DFT results

| Formula | Space group | Method | Remark | Heat of formation [eV atom⁻¹] |
|---|---|---|---|---|
| Bi1 K1 O2 | #15 | DFT (PBEsol) | - | -1.41 |
| CsRbS2 | Imm2 | r2SCAN meta-GGA | - | -1.11 |
| Na2AcYTe3S | Pm | HSE06 hybrid DFT | doubtful: it includes the strain energy of another functional's geometry | -1.64 |
| ordered AlP0.8As0.2 | #119 | WC | doubtful: it includes the strain energy of another functional's geometry | -0.57 |